[r2SCAN-D4//ωB97X-D3(BJ)] gas-phase reaction between MoI₄ and atomic H yielding MoI₃ and HI by abstraction (remark: the same calculation in ωB97M-V missed its lab check on transition metals' reaction enthalpies): ΔH_rxn at 298 K = -58.6 kJ mol⁻¹